With r2SCAN, we obtain for trigonal IrOsRe6 (P-3m1, #164) a bulk modulus of 397 GPa.
With r2SCAN, we obtain for the (21-30) surface of FeN (P63mc) a surface energy of 1.69 J/m2.
With r2SCAN, we obtain for tetragonal Ga6Er (P4/nbm, #125) a phonon-limited resistivity at 300 K of 25.3 μΩ cm.
With r2SCAN, we obtain for Os8Al4Ge3Si6 (Cc) (temperature: 1300, phases: crystal) a volume of the crystal at 1300 K, by ab initio dynamics of 14.76 Å³ per atom.
With r2SCAN, we obtain for rhombohedral Zr7Sc20N26 (R3m, #160) (wavelength: 555, thickness: 200) a redness a* of 21, a yellowness b* of -14, a chroma C* of 25, a share of sunlight that a flat surface absorbs of 50 %, a transmittance of daylight through a film 200 nm thick of 9 % and a width of the hyperbolic range of photon energy of 0.00 eV.
With r²SCAN with independent particles and HSEsol's gap, at long wavelengths, we obtain for triclinic Ga2Hg3Cu2S2Cl6 (P-1, #2) (gap: own, wavelength: 1064, thickness: 500) a long-wave refractive index by independent particles of 2.15 and a long-wave birefringence by independent particles of 0.650.
Calculations on the (211) surface of TiTaRe2 (P4/mmm) with r2SCAN yield a work function of 4.31 eV.
With r²SCAN0, we obtain for monoclinic K2Hf3O8 (P21/m, #11) a static dielectric constant of 10.1.